DFT results

- KNaAl₂Ge₂ (space group P4mm), at 6 GPa: rev-vdW-DF2 mean atomic volume 21 Å3/atom
- C₆H₄ClN₃ (space group P-1), at 1.5 GPa: LDA calculated minimum vertical band gap 2.694 eV
- Rb₂KAg₃Sb₂ (space group R-3m): HSE06 calculated energy band gap 1.8 eV
- NaBaCoH₆ (space group F-43m): PET-OMat-S (machine-learned potential) mean atomic volume 12 Å3/atom
- MnV2Te4 (space group Cm): PBEsol density of states within about 0.2 eV of the Fermi energy 0.917 states/eV per atom, spin polarisation of the electronic states near the Fermi level -15.81 %
- CoNiSi2 (space group P21/m): PET-OMat-S (machine-learned potential) heat of formation -0.5 eV atom⁻¹
- Co₃Ga₂B₂ (space group Cmmm): MACE-MPA-0 (machine-learned potential) Hill-averaged shear modulus G_H 58.09 GPa, polycrystalline Young's modulus (Hill) 158.2 GPa, ν (Hill average) 0.362, v_L (polycrystal) 5.758 km/s, v_t (polycrystal) 2.679 km/s, θ_D^el 418.3 K
- fcc Ar (space group Fm-3m): HSEsol calculated energy band gap 10.1 eV [experiment: band gap = 14.19 eV (fcc)]
- Y₈P₄TeSe₃ (space group Imm2), at 1 GPa: r2SCAN longest P–X distance (X = first-shell neighbor) 2.789 Å, volumetric change -1.168 %
- Sn3Ge3SeS3Te2 (space group P1), P1 order with 50% unlike pairs: r2SCAN (remark: doubtful: it includes the strain energy of another functional's geometry) heat of formation -0.2 eV atom⁻¹
- PdAl2 (space group Fm-3m): PET-OMat-S (machine-learned potential) v_L (polycrystal) 5.191 km/s, v_t (polycrystal) 2.056 km/s, θ_D^el 267.2 K
- C₇H₃F₂As (space group P2₁/m): PBEsol0 calculated minimum vertical band gap 4.031 eV
- RhRu₅ (space group Cmmm): mBEEF density of states within about 0.2 eV of the Fermi energy 0.998 states/eV per atom
- Al₃B₄N₇ (space group R3m), +1% uniaxial strain along [11-20], other dimensions held: r2SCAN (remark: doubtful) conduction-band effective mass 0.42 m0
- Cd₆S₅Se (space group P31m): PET-OMat-S (machine-learned potential) mean atomic volume 27 Å3/atom
- RuI₃ (space group P6₃/mcm), +4.5% shear strain between [0001] and [1-100]: rev-vdW-DF2 calculated energy band gap 0.0 eV